PBE predicts that an atomically thin sheet of ordered In0.5Ga0.5Te (remark: doubtful) has an electron affinity χ of 4.12 eV.
PBE0@PBE predicts that a sheet of Sn2ZrPtS4Se4 has an electron affinity χ of 4.95 eV.
HSE06@PBE gives a sheet of H4MgCdO4 (+4% biaxial strain in its plane) an electron affinity χ of 1.50 eV.
r2SCAN gives an atomically thin sheet of BiSbS3 (remark: doubtful) an electron affinity χ of 5.30 eV.